crystal; space group; system; method; remark; result
CaYSn2; P4/mmm, tetragonal; -; r²SCAN; -; "density of states within about 0.2 eV of the Fermi energy 0.538 states/eV per atom; ⟨vF⟩ 7.047 10⁵ m/s; polarization-averaged intraband plasma energy 5.617 eV; ab-plane unscreened plasma frequency 6.306 eV; c-axis Drude plasma frequency 3.891 eV; orientationally averaged ρλ figure of merit 13.00 10⁻¹⁶ Ω m²"
MoRu5Si4; P4/mmm; -; r²SCAN; doubtful; density of states within about 0.2 eV of the Fermi energy 0.229 states/eV per atom
A15 Nb3Rh; -; -; WC; -; density of states within about 0.2 eV of the Fermi energy 0.775 states/eV per atom
ZrPdGeSi; Pmn2_1, orthorhombic; -; optPBE-vdW; -; density of states within about 0.2 eV of the Fermi energy 0.329 states/eV per atom
Sc2TaZn6; P6/mmm; -; r²SCAN; -; density of states within about 0.2 eV of the Fermi energy 0.482 states/eV per atom
Zn3Ag; P-6m2, hexagonal; -; PBEsol; doubtful; "density of states within about 0.2 eV of the Fermi energy 0.208 states/eV per atom; ⟨vF⟩ 11.92 10⁵ m/s"
V4CN; P-3m1, trigonal; same cell size and shape as Ta4CN; r2SCAN+SOC; -; density of states within about 0.2 eV of the Fermi energy 0.784 states/eV per atom
Cd4SnTe5; I4/mmm, tetragonal; -; r2SCAN+SOC; -; density of states within about 0.2 eV of the Fermi energy 0.239 states/eV per atom
CaZnSn; P6_3/mmc, hexagonal; -; HSE06; -; density of states within about 0.2 eV of the Fermi energy 0.088 states/eV per atom
SrPb2Bi; P4/mmm; -0.8% biaxial strain in the (110) plane; sX-LDA; -; "density of states within about 0.2 eV of the Fermi energy 0.526 states/eV per atom; ⟨vF⟩ 6.294 10⁵ m/s"
MgY3C; Pm-3m, cubic; +3% [110] uniaxial strain; AM05; -; "density of states within about 0.2 eV of the Fermi energy 1.329 states/eV per atom; E_strain 5.319 meV atom⁻¹; σ_uniaxial (tensile > 0) 2.650 GPa"
Nb3IrPt2; P4/mmm, tetragonal; -; PBEsol; -; "density of states within about 0.2 eV of the Fermi energy 0.656 states/eV per atom; arithmetic mean of the Voigt and Reuss shear moduli 128.2 GPa; Young's modulus E in the Hill approximation 331.1 GPa; elastic constant C11 486.1 GPa; elastic constant C12 115.2 GPa; elastic constant C13 176.2 GPa"
Ni5SiAs; P4/mmm, tetragonal; -; optB86b-vdW; -; density of states within about 0.2 eV of the Fermi energy 0.571 states/eV per atom
γ-TiAl; P4/mmm; -; HSE06; -; "density of states within about 0.2 eV of the Fermi energy 0.495 states/eV per atom; ⟨vF⟩ 6.417 10⁵ m/s"
MgTa2C; R-3m, rhombohedral; -; MS0; -; "density of states within about 0.2 eV of the Fermi energy 0.422 states/eV per atom; ⟨vF⟩ 3.071 10⁵ m/s"
YAu2Ge2; I4/mmm; at 3 GPa; r2SCAN+SOC; -; density of states within about 0.2 eV of the Fermi energy 0.237 states/eV per atom
La4RuZn; Cmmm, orthorhombic; -; vdW-DF; -; density of states within about 0.2 eV of the Fermi energy 1.545 states/eV per atom
ZrNi2Hg3; P6/mmm; -; HSE06; -; density of states within about 0.2 eV of the Fermi energy 0.518 states/eV per atom
hexagonal Sb2Te; -; (10-10) plane strained biaxially by -0.75%; HSE06+D3(BJ); -; "density of states within about 0.2 eV of the Fermi energy 0.076 states/eV per atom; E_strain 0.782 meV atom⁻¹; average in-plane stress (σxx + σyy)/2 (tensile > 0) -0.563 GPa"
Hf2TiSe4Te2; C2/m; -; optB86b-vdW; -; density of states within about 0.2 eV of the Fermi energy 0.276 states/eV per atom
YPdZn4; R3m, rhombohedral; -; SG4; -; density of states within about 0.2 eV of the Fermi energy 0.518 states/eV per atom
NiSi; Pmmn; -; optB88-vdW; -; "density of states within about 0.2 eV of the Fermi energy 0.242 states/eV per atom; ⟨vF⟩ 4.883 10⁵ m/s"
ZrAuCl6; P-1; -; r2SCAN+D3(BJ)-ATM; -; density of states within about 0.2 eV of the Fermi energy 0.567 states/eV per atom
Re2GaC; R3m, rhombohedral; -; LDA (VWN); -; "density of states within about 0.2 eV of the Fermi energy 0.794 states/eV per atom; ⟨vF⟩ 3.568 10⁵ m/s"